Crystal; Space group; Theory; ε_1 at 633 nm; Imaginary part of the dielectric constant at a wavelength of 633 nm
monoclinic intermetallic Mg3IrGa3; C2/m; DFT-r2SCAN; -9.2; 17
rhombohedral intermetallic Ca4Ag2ZnIn; R-3m; DFT-r2SCAN; -4.6; 3.4